DFT results

| Crystal | Symmetry | Functional | Result |
|---|---|---|---|
| RbAg2BiBr6 | R3 | r²SCAN+rVV10 | quadrupole coupling size (Bi) 24.7 MHz; highest NQR line (Bi) 4.12 MHz |
| BaCaPtSi3 | Fmmm | r²SCAN | quadrupole coupling size (Ca) 1.38 MHz; highest NQR line (Ca) 0.292 MHz |
| CaCo12B6 | R-3m | r²SCAN | quadrupole coupling size (B) 0.716 MHz; highest NQR line (B) 0.377 MHz |
| Sr2CaAlO4F | Fmmm | r²SCAN | quadrupole coupling size (Al) 5.93 MHz; highest NQR line (Al) 1.75 MHz; field gradient Vzz (F) -1.47 ×10²¹ V/m²; field gradient's asymmetry (F) 0.37 |
| HfZr6Zn2 | P-1 | r²SCAN | quadrupole coupling size (Zn) 3.74 MHz; highest NQR line (Zn) 1.10 MHz |
| Mg3Ti2TaN6 | C2/m | r²SCAN | quadrupole coupling size (Ta) 295 MHz; highest NQR line (Ta) 57.2 MHz |
| Cs3La3CeS8 | R-3m | r²SCAN+rVV10 | quadrupole coupling size (La) 41.9 MHz; highest NQR line (La) 8.96 MHz; field gradient Vzz (Ce) 8.36 ×10²¹ V/m²; field gradient's asymmetry (Ce) 0.00 |
| C16H18OS | P-1 | r²SCAN+rVV10 | quadrupole coupling size (S) 30.9 MHz; highest NQR line (S) 17.8 MHz |
| Sr2PdGa10 | I4/mmm | r²SCAN | quadrupole coupling size (Pd) 13.9 MHz; highest NQR line (Pd) 4.18 MHz |
| K4TcO5 | I4 | r²SCAN | quadrupole coupling size (Tc) 106 MHz; highest NQR line (Tc) 17.7 MHz |
| La2CuO4 | Cmce | r²SCAN+U | quadrupole coupling size (Cu) 66.9 MHz; highest NQR line (Cu) 33.5 MHz |
| Rh2SnBi | P-6m2 | r²SCAN | quadrupole coupling size (Bi) 204 MHz; highest NQR line (Bi) 34.0 MHz |
| AcCdIO6 | P312 | r²SCAN | quadrupole coupling size (I) 9.21 MHz; highest NQR line (I) 2.76 MHz; field gradient Vzz (O) 14.0 ×10²¹ V/m²; field gradient's asymmetry (O) 0.32; quadrupole coupling size (O) 8.69 MHz; highest NQR line (O) 2.56 MHz |
| Ti2Rh9Pd | P4/mmm | r²SCAN | quadrupole coupling size (Pd) 40.3 MHz; highest NQR line (Pd) 12.1 MHz |
| KMnSb | P4/nmm | r²SCAN+rVV10 | quadrupole coupling size (Mn) 11.2 MHz; highest NQR line (Mn) 3.35 MHz; field gradient Vzz (Sb) -0.37 ×10²¹ V/m²; field gradient's asymmetry (Sb) 0.00; quadrupole coupling size (Sb) 4.87 MHz; highest NQR line (Sb) 1.46 MHz |
| Ca2Pt6As | C2/m | r²SCAN | quadrupole coupling size (As) 41.8 MHz; highest NQR line (As) 21.2 MHz |
| C6H12MnN8O2 | C2/c | r²SCAN+rVV10 | quadrupole coupling size (O) 8.16 MHz; highest NQR line (O) 2.26 MHz |
| Sr2ZrO4 | Pbam | r²SCAN | quadrupole coupling size (Zr) 55.1 MHz; highest NQR line (Zr) 14.6 MHz |
| C9H6CoN6O2 | C2/m | r²SCAN+rVV10 | quadrupole coupling size (O) 7.89 MHz; highest NQR line (O) 2.21 MHz |
| C15H11NOS2 | P-1 | r²SCAN+rVV10 | quadrupole coupling size (N) 4.11 MHz; highest NQR line (N) 3.29 MHz |
| SrPd4Ge | C2/m | r²SCAN | quadrupole coupling size (Ge) 22.7 MHz; highest NQR line (Ge) 3.69 MHz |
| BaNiSb2 | Cmcm | r²SCAN+rVV10 | quadrupole coupling size (Ni) 5.22 MHz; highest NQR line (Ni) 2.61 MHz |
| SrTaRh2 | P4/mmm | r²SCAN | quadrupole coupling size (Ta) 385 MHz; highest NQR line (Ta) 82.5 MHz; field gradient Vzz (Rh) -6.11 ×10²¹ V/m²; field gradient's asymmetry (Rh) 0.00 |
| N2H7I | Pbcn | r²SCAN+rVV10 | quadrupole coupling size (I) 76.2 MHz; highest NQR line (I) 22.9 MHz |